[PBEsol on HSE06 geometries] GaInO4Zn [No. 10], N dopant on an O site next to a Sn dopant on a Ga site, Ga and Zn ordered in rows, charge +1, spin 1/2, on the O site with 2 Ga and 2 Zn at a mean 2.03 Å, about C1 symmetry: spin population summed over all Ga atoms = 0.00 electrons, spin population summed over all In atoms = 0.00 electrons, spin population summed over all N atoms = 0.69 electrons, spin population summed over all O atoms = 0.27 electrons, spin population summed over all Sn atoms = -0.01 electrons, spin population summed over all Zn atoms = 0.06 electrons
[PBEsol on HSE06 geometries] monoclinic Ga2O3, W dopant on a Ga site, charge +2, spin 1/2, on the Ga site with 6 O at a mean 2.00 Å, about Cs symmetry: spin population summed over all Ga atoms = 0.07 electrons, spin population summed over all O atoms = 0.23 electrons, spin population summed over all W atoms = 0.70 electrons
[HSE06 hybrid DFT] GaN, O dopant on a N site next to a Ga vacancy defect, charge 0, spin 1, about Cs symmetry (remark: the ground state is unsure): spin population summed over all Ga atoms = -0.03 electrons, spin population summed over all N atoms = 2.02 electrons, spin population summed over all O atoms = 0.00 electrons